Simulation summary

[CAM-B3LYP+SOC] KLaTi2O6 (space group C2/m), ε = +2% along [010], all other strain components zero: calculated smallest direct gap = 8.253 eV
[optB86b-vdW] ordered ScSb0.2As0.8 (space group Immm): density of electronic states g(E) within roughly 0.2 eV on either side of the Fermi level = 0.159 states/eV per atom